According to BEEF-vdW, trigonal Ca1 Rb3 Te7 Y3 [#156] has an E_form of -1.4 eV atom⁻¹.

According to r2SCAN+rVV10, monoclinic ordered Mg0.4Cd0.6S [#12] has a total magnetic moment per atom of 0.0 Bohr magnetons per atom.